{"formula": "BaCaO7V2", "sg": "Pnma, orthorhombic", "case": "(101) facet, terminated by 2 O over Ca", "xc": "DFT-r2SCAN", "outer atoms move out from slab middle (O) [Å]": 0.02}
{"formula": "cubic perovskite SrNbO3", "sg": "Pm-3m", "case": "dilute Si solute", "xc": "DFT-r2SCAN", "remark": "it replaces Nb", "heat of solution at saturation [eV]": 2.65, "change of volume [Å³ per solute atom]": -13.7}
{"formula": "ordered Ta2Se0.5S0.5", "sg": "P4mm, tetragonal", "xc": "r2SCAN+rVV10", "exfoliation energy [meV/Å²]": 38.5, "exfoliation energy [meV/atom]": 71, "layer states at Fermi level [per eV per atom]": 0.61, "layer step in vacuum level [eV]": 0.14, "layer thickness between outermost nuclei [Å]": 7.06}
{"formula": "GeIn7IrO8", "sg": "F-43m, cubic", "case": "O monovacancy, Wyckoff position 16e at (0.6, 0.6, 0.6)", "xc": "DD-RSH-CAM", "remark": "further charges may be stable", "transition level above valence band (+2/0) [eV]": 1.54, "transition level below conduction band (+2/0) [eV]": 0.06}
{"formula": "GaN", "case": "H-C pair (H(i)–C(Ga))", "xc": "DFT-HSE06", "metastable transition level above valence band (+2/+1) [eV]": 2.25, "metastable transition level below conduction band (+2/+1) [eV]": 0.94, "metastable transition level above valence band (+1/0) [eV]": 2.16, "metastable transition level below conduction band (+1/0) [eV]": 1.03}
{"formula": "β-OsP4", "sg": "P-1, triclinic", "case": "(111) facet, terminated by P over P and Os, from the bulk band edges", "xc": "DFT-HSE06", "electron affinity [eV]": 3.62}
{"formula": "Bi6O18RuTi3", "sg": "P1, triclinic", "case": "(001) facet, terminated by 2 O over 2 Bi and, on the other side, terminated by 2 O over TiRu", "xc": "DFT-r2SCAN", "mean surface energy [J/m²]": 0.59, "mean tensile surface stress averaged over directions [N/m]": 0.5}
{"formula": "AgCl6Pt", "sg": "C2/c, monoclinic", "xc": "DFT-HSE06", "calculated layer band gap [eV]": 1.29}
{"formula": "La2NSb", "sg": "P4/nmm, tetragonal", "case": "(101) facet, terminated by Sb over La", "xc": "r2SCAN+rVV10", "outer atoms move out from slab middle (Sb) [Å]": -0.12}
{"formula": "ordered Cd0.2Zn0.8Se0.8S0.2", "sg": "Imm2, orthorhombic", "case": "F-for-S substitution", "xc": "r2SCAN with HSE06 band edges", "emission width at 300 K (hole capture at charge -1) [eV]": 0.43}
{"formula": "AsSc4Te4", "sg": "C2/m, monoclinic", "case": "(101) facet, terminated by AsSc4Te4 over AsSc4Te4", "xc": "r2SCAN+rVV10", "outer atoms move out from slab middle (As) [Å]": 0.01}
{"formula": "CaO6SiTe", "sg": "P312, trigonal", "case": "(11-20) facet, terminated by O over O and O, from the bulk band edges", "xc": "DFT-HSE06", "electron affinity [eV]": 3.63}
{"formula": "BaF2O7Si2Y2", "sg": "P-1, triclinic", "case": "(010) facet, terminated by F over O", "xc": "DFT-r2SCAN", "calculated gap at face [eV]": 5.19}
{"formula": "orthorhombic perovskite CoO3Y", "case": "Mg-for-Y substitution, in equilibrium with the host's decomposition products", "xc": "r2SCAN with HSE06 band edges", "remark": "further charges may be stable", "formation energy with Fermi level at valence band top (charge 0) [eV]": 2.99, "formation energy with Fermi level at valence band top (charge -1) [eV]": 3.31}
{"formula": "BeTe4Zn3", "sg": "I-42m, tetragonal", "case": "Fe-for-Zn substitution, 2a position with (x, y, z) = (0, 0, 0)", "xc": "DFT-HSE06", "transition level above valence band (0/-1) [eV]": 1.83, "transition level below conduction band (0/-1) [eV]": 0.96}
{"formula": "Ni2TaGa", "sg": "Fm-3m", "case": "(110) surface, ending in Ni2TaGa over Ni2TaGa", "xc": "DFT-r2SCAN", "outer atoms move out from slab middle (Ni) [Å]": -0.13, "outer atoms move out from slab middle (Ta) [Å]": 0.03, "outer atoms move out from slab middle (Ga) [Å]": 0.01}
{"formula": "elpasolite BiCs2F6Na", "case": "(100) facet, terminated by Cs2F2 over NaBiF4, from the bulk band edges", "xc": "DFT-r2SCAN", "electron affinity [eV]": -0.06}
{"formula": "AuBa2", "sg": "C2/m, monoclinic", "xc": "r2SCAN+rVV10", "net spin moment (with spin-orbit coupling) [μB per formula unit]": 0.13}
{"formula": "Mg3O8V2", "sg": "R-3m, rhombohedral", "case": "Cl-for-O substitution, 18h position, fractional coordinates 0.15, 0.85, 0.58", "xc": "r2SCAN with HSE06 band edges", "unpaired electrons (charge +1)": 0.00, "unpaired electrons (charge 0)": 1}
{"formula": "CsPPbSe4", "sg": "Pnma, orthorhombic", "case": "(100) facet, terminated by Cs over Se, from the bulk band edges", "xc": "DFT-HSE06", "ionization energy [eV]": 4.05}
{"formula": "Ba4NaO12Sb3", "sg": "Im-3m, cubic", "case": "(310) facet, terminated by 2 O (out of 3 O) over Ba2Sb2O2, from the bulk band edges", "xc": "DFT-r2SCAN", "electron affinity [eV]": 2.88}
{"formula": "scheelite-type O4VY", "case": "vanadium-on-Y antisite", "xc": "DFT-HSE06", "transition level above valence band (+2/+1) [eV]": 1.32, "transition level below conduction band (+2/+1) [eV]": 3.08, "transition level above valence band (+1/0) [eV]": 1.85, "transition level below conduction band (+1/0) [eV]": 2.55, "transition level above valence band (0/-1) [eV]": 3.20, "transition level below conduction band (0/-1) [eV]": 1.20}
{"formula": "wurtzite TeZn", "sg": "P63mc, hexagonal", "case": "Zn self-interstitial", "xc": "DD-RSH-CAM", "transition level above valence band (+2/+1) [eV]": 0.69, "transition level below conduction band (+2/+1) [eV]": 2.15, "transition level above valence band (+1/0) [eV]": 1.39, "transition level below conduction band (+1/0) [eV]": 1.44}
{"formula": "baddeleyite (O2Zr)", "case": "(11-1) facet, terminated by O over O and O", "xc": "DFT-r2SCAN", "outer atoms move out from slab middle (O) [Å]": -0.01}